We ran r2SCAN meta-GGA on TaGe2 (P6222) and found that its Ge quadrupolar coupling constant CQ (absolute value) is 44.4 MHz and its highest Ge NQR frequency is 7.15 MHz.
We ran r2SCAN meta-GGA on Pt₂MnIn (I4/mmm) and found that its μ0M is 0.80 T and its DOS spin polarization at EF is -23 %.
We ran r2SCAN meta-GGA on BaAgGe (Imm2) and found that its optical dielectric constant (real part, 633 nm) is 10 and its imaginary part of the dielectric function at 633 nm is 21.
When ThRhGeH (P4/nmm) is calculated with HSE06 hybrid DFT, the calculated band gap including spin-orbit coupling is 0.00 eV.
We ran r2SCAN meta-GGA on BaIr2Sn2 (I4/mmm) and found that its ħω_p is 3.46 eV, its rms band velocity at the Fermi level is 6.51 ×10⁵ m/s, its ρλ is 28.5 ×10⁻¹⁶ Ω m², its min. plasma freq. is 2.80 eV, its max. plasma freq. is 4.49 eV and its product of bulk resistivity and mean free path (ρ0λ) along the optimal axis is 20.2 ×10⁻¹⁶ Ω m².
We ran r2SCAN meta-GGA on ZrFe₄Ge₂ (Pnnm) and found that its shear modulus is 65.5 GPa, its Young's modulus E is 171 GPa, its ν is 0.31, its crystal density is 7.66 g cm⁻³, its incompressibility K is 146 GPa and its universal elastic anisotropy index is 0.87.
We ran r²SCAN+rVV10 on CaYCuTe₃ (P2₁/m) and found that its b-axis hole effective mass is 0.23 m₀, its hole effective mass mh* at 22° to the [101] axis is 2.3 m₀ and its hole effective mass mh* at 13° to the [101̄] axis is 7.3 m₀.
When zirconium phosphate sulfate (Pc) is calculated with r2SCAN meta-GGA, the electron effective mass for density of states calculations is 11 m₀, the effective density of states at the conduction band edge at 300 K is 9.6e+20 per cm³, the energy separation between the two lowest conduction bands is 0.00 eV, the hole effective mass mp* is 18 m₀, the DOS effective mass m*_DOS (holes) is 7.8 m₀ and the NV (300 K) is 5.5e+20 per cm³.